Simulation summary

[HSEsol] GaIn3PSb3 (R3m, #160), P = 0.5 GPa: volume = 29.9 Å3/atom